First-principles data

Task: estimate the DFT-PBEsol result for AuYBa2O6 (Fm-3m, no. 225) (remark: doubtful).
Answer: conduction-band effective mass 0.48 m_0

Q: What does DFT-r2SCAN give for K2CsH6N3 (Cm, no. 8)?
A: The conduction-band effective mass is 0.44 m_0.

Q: What does r2SCAN+D3(BJ)-ATM give for CuGeNO (Pmc21, no. 26)?
A: The conduction-band effective mass is 0.53 m_0.

Q: What does SOGGA give for Hg3NBr3 (Pm, no. 6)?
A: The conduction-band effective mass is 0.17 m_0.

Q: What does r2SCAN+rVV10 give for MgPb4Te2S2Se (C2/m)?
A: The conduction-band effective mass is 0.21 m_0.

Task: estimate the LAK result for AlRhTiMg (F-43m, no. 216).
Answer: conduction-band effective mass 1.38 m_0

Task: estimate the r2SCAN+SOC result for PbCd3STe3 (P3m1, no. 156).
Answer: conduction-band effective mass 0.37 m_0

Q: What does rVV10 give for SnAs2O6F2 (P-3m1, no. 164)?
A: The conduction-band effective mass is 0.40 m_0.

Q: What does DFT-PBEsol give for GaYCu2Se4 (I-42m, no. 121) (remark: doubtful)?
A: The conduction-band effective mass is 0.28 m_0.

Q: What does HISS+SOC give for Bi3Ga2AlRb3H3 (R3, no. 146) (remark: doubtful: the gap is so narrow that the bands may be inverted)?
A: The conduction-band effective mass is 0.03 m_0.

Task: estimate the DFT-PBEsol result for SnTlAgCl5F (P1, no. 1) (remark: doubtful).
Answer: conduction-band effective mass 1.60 m_0

Task: estimate the DFT-PBEsol result for Bi2Ca4BaO2 (Pmm2, no. 25) (remark: doubtful: the gap is so narrow that the bands may be inverted).
Answer: conduction-band effective mass 0.12 m_0

Task: estimate the HSE12s result for Rb2CsAs (Fm-3m, no. 225).
Answer: conduction-band effective mass 0.16 m_0

Task: estimate the DFT-r2SCAN result for MgLiRbCl4 (I4mm, no. 107).
Answer: conduction-band effective mass 0.48 m_0

Q: What does DFT-PBEsol give for Nb2CuO6 (P-1, no. 2) (remark: not the ground state; doubtful)?
A: The conduction-band effective mass is 2.17 m_0.

Q: What does TM give for AlScO3 (R-3, no. 148)?
A: The conduction-band effective mass is 2.53 m_0.